formula  symmetry  theory  remark  energy of mixing from HfTaSe and HfTaTe in the P4/nmm structure [meV/atom]
Hf4Ta4TeSe3  I4mm  r2SCAN-L  doubtful: it includes the strain energy of another functional's geometry  0.367
tetragonal Ta4Hf4Te3Se  I4mm, no. 107  r2SCAN-L  doubtful: it includes the strain energy of another functional's geometry  0.731